Calculated properties

[DFT (r2SCAN)] Pb4Sn3Se2Te5 in No. 8, In-for-Pb substitution (site 4 of 4), 1 in 12: computed maximum bandgap in the neighbourhood of the Fermi energy = 0.218 eV, computed HOMO-LUMO gap = 0.000 eV
[hybrid DFT (HSE06)] La2CN3Cl in Cmmm, neutral Cl vacancy, 28-atom cell: computed maximum bandgap in the neighbourhood of the Fermi energy = 1.622 eV, computed HOMO-LUMO gap = 0.461 eV, total magnetization of the cell = 1 Bohr magnetons, maximum spin magnetic moment on a single atom = 0.026 Bohr magnetons
[GW (G0W0 from r2SCAN)] GaF3 in No. 63, neutral F monovacancy (site 4 of 4), 24-atom cell: computed maximum bandgap in the neighbourhood of the Fermi energy = 4.724 eV, computed HOMO-LUMO gap = 2.987 eV [measured: undoped GaF3 (rhombohedral, R-3c): band gap = 9.6 eV]
[hybrid DFT (HSE06)] LaO2 in No. 12, P-for-O substitution (5-fold site), 1 in 36: computed maximum bandgap in the neighbourhood of the Fermi energy = 1.848 eV, computed HOMO-LUMO gap = 1.517 eV, total magnetization of the cell = 1 Bohr magnetons, maximum spin magnetic moment on a single atom = 0.146 Bohr magnetons